r²SCAN+rVV10 predicts that a HfTaC$_2$(110) slab (space group P4/mmm) (film 11.3 angstroms in thickness) has a workfunction of 3.4 eV.
DFT-r2SCAN gives a B2 CsCl(110) slab (film 8.4 angstroms in thickness) an average nearest-neighbor distance of 3.555 Å, a geometric slab thickness excluding atomic radii of 5.782 Å and a minimum distance between any two atoms of 3.554 Å.